Calculated properties

Si3Ge (P-4m2) with In on 4.17% of the Si sites (1.5×10²¹ cm⁻³), ordered alloy, periodic array of neutral dopants, site beside 2 Si and 2 Ge, at the undoped r2SCAN lattice, site symmetry mm2, no spin-orbit coupling by DFT (r2SCAN) (remark: not checked against measurements; another form is close in energy, and other methods may prefer it) -> energy of the conduction valley at 0.33 of the way from Γ to Z relative to the band edge (undoped host) 0.189 eV, change on doping in the energy of the conduction valley at 0.33 of the way from Γ to Z relative to the band edge 0.020 eV
Si3Ge in the P-4m2 structure with 2.08% substitution of Ge by Sb (2.5×10²⁰ cm⁻³), ordered alloy, periodically repeated neutral dopants, lattice constants fixed at the undoped r2SCAN values, no SOC by LAK on r2SCAN geometries (remark: not checked against measurements) -> energy of the conduction valley at 0.33 of the way from Γ to Z relative to the band edge (undoped host) 0.156 eV, change on doping in the energy of the conduction valley at 0.33 of the way from Γ to Z relative to the band edge 0.022 eV